Computed values

When a vacancy of O in theta-Al2O3 (C2/m) (charge -1, spin 1/2, on the O site with 3 Al at a mean 1.79 Å, about Cs symmetry, nucleus: Al with 3 O at 1.81 to 1.88 Å and 1 Al at 2.46 Å, 3.04 Å from the atom with the most spin, mean of 2 alike) is calculated with DD-PBE0 on HSE06 geometries (remark: the isotropic part lacks core polarization), the ²⁷Al isotropic hyperfine coupling constant is 164 MHz and the ²⁷Al anisotropic hyperfine constant b (A∥ = a + 2b) is 23.8 MHz.